| compound | space group | case | theory | remark | result |
|---|---|---|---|---|---|
| Fm$\bar{3}$m potassium chloride (100)/F$\bar{4}$3m gallium antimonide (100) heterojunction | - | - | r²SCAN+rVV10 with HSE06 band edges | - | E$_v$(film) - E$_v$(substrate) -4.21 eV; E$_c$(film) - E$_c$(substrate) 1.77 eV |
| Fm$\bar{3}$m potassium telluride (111)/Pm$\bar{3}$m potassium manganese fluoride (111), lattice match 2 | - | - | r²SCAN+rVV10 | - | work per unit area to separate the interface into two free surfaces 1.01 J m-2; d$_{min}$ (film–substrate) 2.65 angstrom; potential step due to the interface dipole -0.809 eV |
| scandium monosilicide/silicon(110) | - | - | DFT (r2SCAN) | - | interfacial energy γ 1.02 J m-2 |
| Pnnm chromium tetraboride (101)/Fm$\bar{3}$m calcium oxide (100) | - | - | r²SCAN+rVV10 | this method failed a lab check: work of separation | work per unit area to separate the interface into two free surfaces 0.961 J m-2 |
| F$\bar{4}$3m zinc telluride (110)/I$\bar{4}$2d zinc tin antimonide (110) | - | - | r²SCAN+rVV10 | - | work per unit area to separate the interface into two free surfaces 1.01 J m-2; d$_{min}$ (film–substrate) 2.59 angstrom; potential step due to the interface dipole 0.0250 eV |
| RaLaFe2O5 | Pbam | - | DFT (r2SCAN) | - | MCIA on the iron (001) substrate for mismatch up to 2% 66 Å²; misfit strain for the best simple lattice match to Fe(001) 24.5 % |
| Os on Ge(110) | - | - | DFT (r2SCAN) | - | interfacial energy γ 1.85 J m-2 |
| Pmmn Cu$_3$Al(100)/R$\bar{3}$m boron(11$\bar{2}$0), lattice match 3 | - | - | r²SCAN+rVV10 | - | d$_{min}$ (film–substrate) 2.00 angstrom; potential step due to the interface dipole 0.932 eV |
| Pm$\bar{3}$m potassium magnesium fluoride (100)/P6$_3$/mmc molybdenum disulfide (0001) heterojunction | - | - | r²SCAN+rVV10 with HSE06 band edges | - | E$_v$(film) - E$_v$(substrate) -3.36 eV; E$_c$(film) - E$_c$(substrate) 4.99 eV |
| Fm$\bar{3}$m platinum(111)/Pbcm lead(II) oxide (100) | - | - | r²SCAN+rVV10 | this method failed a lab check: work of separation | work per unit area to separate the interface into two free surfaces 1.18 J m-2 |
| P4mm lead titanate (100)/P4mm barium titanate (100) | - | - | r²SCAN+rVV10 | - | work per unit area to separate the interface into two free surfaces 2.63 J m-2; d$_{min}$ (film–substrate) 1.99 angstrom; potential step due to the interface dipole 3.14 eV |
| ordered In$_{0.75}$Ga$_{0.25}$N | Pmn2$_1$ | (210)-oriented surface | DFT (r2SCAN) | - | IP 5.33 eV |
| Fm$\bar{3}$m lithium telluride (110)/C2/m gallium oxide (100) | - | - | r²SCAN+rVV10 | - | work per unit area to separate the interface into two free surfaces 0.336 J m-2; d$_{min}$ (film–substrate) 2.00 angstrom; potential step due to the interface dipole 0.647 eV |
| Ru$_2$Si/Ga$_2$AsSb(110) | - | - | r²SCAN with HSE06 band edges | this method failed a lab check: a barrier's change between two contacts on one III–V crystal; this method failed a lab check: a barrier's change between two nitrides or other such compounds on Si or Ge | Φ$_{Bn}$ -0.00934 eV; Φ$_{Bp}$ 0.421 eV |
| Fm$\bar{3}$m barium oxide (100)/Fm$\bar{3}$m holmium nitride (100) heterojunction | - | - | r²SCAN+rVV10 with HSE06 band edges | 4f levels left out | E$_v$(film) - E$_v$(substrate) -1.36 eV; E$_c$(film) - E$_c$(substrate) 1.03 eV |
| Fm$\bar{3}$m magnesium oxide (100)/P4/nmm AgLaOS(001) heterojunction, lattice match 2 | - | - | r²SCAN+rVV10 with HSE06 band edges | - | E$_v$(film) - E$_v$(substrate) -2.46 eV; E$_c$(film) - E$_c$(substrate) 1.84 eV |
| R$\bar{3}$c lanthanum aluminate (11$\bar{2}$0)/I$\bar{4}$2d CuBS$_2$(101) heterojunction | - | - | r²SCAN+rVV10 with HSE06 band edges | - | E$_v$(film) - E$_v$(substrate) -2.60 eV; E$_c$(film) - E$_c$(substrate) -0.0926 eV |
| TiRh4Al | P4/mmm | - | DFT (r2SCAN) | - | magnetic moment per atom 0.00 μ_B/atom |
| Im$\bar{3}$m potassium(110)/Fm$\bar{3}$m sodium fluoride (100), lattice match 2 | - | - | r²SCAN+rVV10 | - | d$_{min}$ (film–substrate) 3.03 angstrom; potential step due to the interface dipole 1.30 eV |
| Im$\bar{3}$m molybdenum(110)/P4$_2$/mnm zinc antimonate (100) | - | - | r²SCAN+rVV10 | this method failed a lab check: work of separation | work per unit area to separate the interface into two free surfaces 3.99 J m-2 |
| CoGeHf$_6$Sb | P$\bar{6}$ | partner: Mg(0001) | r²SCAN+rVV10 | - | W$_{ad}$ on Mg(0001) (r²SCAN+rVV10) 2.28 J m-2; r2SCAN+rVV10 wetting ratio with Mg(0001) 1.61 |
| I4/mmm La$_2$BiO$_2$(101)/P4$_2$/mnm germanium dioxide (100) | - | - | r²SCAN+rVV10 | this method failed a lab check: work of separation | work per unit area to separate the interface into two free surfaces 1.08 J m-2 |
| rhombohedral trifluoride-structured aluminum fluoride (11$\bar{2}$0) covered by tantalum(110) | - | - | r²SCAN+rVV10 with HSE06 band edges | - | Φ$_{Bn}$ 3.45 eV |
| P-6m2 WN(10-10) on P42/nmc ZrO2(100), fit 4 | - | - | r²SCAN+rVV10 | this method failed a lab check: work of separation | work per unit area to separate the interface into two free surfaces 1.24 J m-2 |